Sn3Ge3Si2 (R3m) / PET-OMat-S (machine-learned potential) / elastic constant C44 25.79 GPa / Poisson's ratio (Hill average) 0.265 / Vickers hardness (empirical estimate) 4.176 GPa / longitudinal speed of sound in a polycrystal 4.250 km/s / transverse speed of sound in a polycrystal 2.404 km/s / elastic Debye temperature 264.2 K
MgRhSc2 (#123), in the unit cell of MgSc2Co / PET-OMat-S (machine-learned potential) / elastic constant C44 53.21 GPa / Poisson's ratio (Hill average) 0.327 / longitudinal speed of sound in a polycrystal 4.079 km/s / transverse speed of sound in a polycrystal 2.068 km/s / elastic Debye temperature 255.9 K
Cd6S3Se2Te (R3m) / MACE-MPA-0 (machine-learned potential) / elastic constant C44 11.84 GPa / Poisson's ratio (Hill average) 0.356 / longitudinal speed of sound in a polycrystal 3.471 km/s / transverse speed of sound in a polycrystal 1.641 km/s / elastic Debye temperature 178.4 K
PtScTi (#189) / PET-OMat-S (machine-learned potential) / elastic constant C44 47.24 GPa / Poisson's ratio (Hill average) 0.385 / longitudinal speed of sound in a polycrystal 4.332 km/s / transverse speed of sound in a polycrystal 1.872 km/s / elastic Debye temperature 236.8 K
Cr7Ir (#123) / SevenNet-0 (machine-learned potential) / elastic constant C44 23.96 GPa / Poisson's ratio (Hill average) 0.435 / longitudinal speed of sound in a polycrystal 5.344 km/s / transverse speed of sound in a polycrystal 1.810 km/s / elastic Debye temperature 267.8 K
Y2ZrIr3 (P4/mmm) / PET-MAD-S 1.6 (machine-learned potential) / elastic constant C44 45.97 GPa / Poisson's ratio (Hill average) 0.377 / longitudinal speed of sound in a polycrystal 3.988 km/s / transverse speed of sound in a polycrystal 1.770 km/s / elastic Debye temperature 221.3 K
Ta3TiC2Pb2 (P3m1) / PET-OMat-S (machine-learned potential) / elastic constant C44 54.41 GPa / Poisson's ratio (Hill average) 0.312 / longitudinal speed of sound in a polycrystal 3.975 km/s / transverse speed of sound in a polycrystal 2.078 km/s / elastic Debye temperature 272.4 K
O6SSrZr (#149) / PET-OMat-S (machine-learned potential) / elastic constant C44 34.09 GPa / Poisson's ratio (Hill average) 0.303 / longitudinal speed of sound in a polycrystal 6.212 km/s / transverse speed of sound in a polycrystal 3.304 km/s / elastic Debye temperature 462.0 K
CMoNTi (#160) / PET-OMAD-S (machine-learned potential) / elastic constant C44 194.0 GPa / Poisson's ratio (Hill average) 0.262 / longitudinal speed of sound in a polycrystal 8.341 km/s / transverse speed of sound in a polycrystal 4.736 km/s / elastic Debye temperature 732.8 K
La2Mn3Si4Zn (#115) / SevenNet-l3i5 (machine-learned potential) / elastic constant C44 50.88 GPa / Poisson's ratio (Hill average) 0.282 / longitudinal speed of sound in a polycrystal 5.114 km/s / transverse speed of sound in a polycrystal 2.817 km/s / elastic Debye temperature 358.9 K
Al3NiPt2 (#160) / PET-OMat-S (machine-learned potential) / elastic constant C44 26.25 GPa / Poisson's ratio (Hill average) 0.425 / longitudinal speed of sound in a polycrystal 4.281 km/s / transverse speed of sound in a polycrystal 1.544 km/s / elastic Debye temperature 203.8 K
AgMg6Ni2 (#164) / MACE-MPA-0 (machine-learned potential) / elastic constant C44 14.27 GPa / Poisson's ratio (Hill average) 0.356 / longitudinal speed of sound in a polycrystal 4.663 km/s / transverse speed of sound in a polycrystal 2.207 km/s / elastic Debye temperature 283.9 K